Computed values

Within AM05, AuIn2 (Fm-3m) (+0.8% uniaxial strain along [111]) (remark: without LO-TO splitting) is found to have an ω_max(Γ) of 132 cm^-1.